First-principles data

Q: What does rev-vdW-DF2 give for the reaction Ti(N(CH3)2)2NCl* → Ti(N(CH3)2)2Cl* + N* on N/Ti-terminated TiN(100)?
A: The Ti-N distance in the transition state (breaking bond) is 2.66 Å, the magnitude of the transition state's imaginary frequency (rigid slab) is 23 cm-1, the net Bader charge on the adsorbate in the transition state is -1.04 e and the zero-point correction to the forward barrier is -0.05 eV.

Q: What does rev-vdW-DF2 give for the reaction Ti(N(CH3)2)2* → Ti(N(CH3)2)* + N(CH3)2* on Si/Ti-terminated C54-TiSi2(131) (axes a < b < c)?
A: The Ti-N distance in the transition state (breaking bond) is 3.66 Å, the magnitude of the transition state's imaginary frequency (rigid slab) is 138 cm-1, the net Bader charge on the adsorbate in the transition state is -0.07 e and the zero-point correction to the forward barrier is -0.01 eV.

Task: estimate the rev-vdW-DF2 result for the reaction Ti(N(CH3)2)2Cl2* → Ti(N(CH3)2)Cl2* + N(CH3)2* on Al-terminated γ-TiAl(110).
Answer: Ti-N distance in the transition state (breaking bond) 3.49 Å, magnitude of the transition state's imaginary frequency (rigid slab) 102 cm-1, net Bader charge on the adsorbate in the transition state -1.78 e and zero-point correction to the forward barrier -0.06 eV

Task: estimate the rev-vdW-DF2 result for the reaction Ti(N(CH3)2)3* → Ti(N(CH3)2)2* + N(CH3)2* on Si-terminated TiSi(210) (axes b < c < a).
Answer: Ti-N distance in the transition state (breaking bond) 3.58 Å, magnitude of the transition state's imaginary frequency (rigid slab) 50 cm-1, net Bader charge on the adsorbate in the transition state -0.13 e and zero-point correction to the forward barrier -0.06 eV